Simulation summary

* BiSbSe3, 2D form: PBE+D3 ionisation energy 5.52 eV
* FeO4P [Cmcm, #63]: revTPSS net magnetization 0.83 μB per atom
* AlAs3Ga2 [I-4m2, #119], +3% uniaxial strain along [110]: GFN1-xTB (tight binding) volume 23.5 Å³ per atom
* AlBi2FeO6 [C2/m, #12]: TPSS (remark: doubtful) largest on-site spin moment 2.149 μ_B
* YSc2Ga3N6 [P3m1], at 6 GPa: GGA-PBEsol volume 10.5 Å³ per atom
* GeSi7Ti4 [C2, #5]: LAK calculated energy gap 0.00 eV
* Cd [Fm-3m]: LDA (remark: doubtful) average Fermi velocity 14.43 10⁵ m/s
* Br2ClCsSc [P4/mmm, #123], +1.5% biaxial strain in the (110) plane: RPBE D(E) averaged from about 0.2 eV below to about 0.2 eV above E_F 0.809 states/eV per atom, strain energy per atom 2.597 meV per atom, direction-averaged in-plane stress σ_ip (positive for tension) 0.621 GPa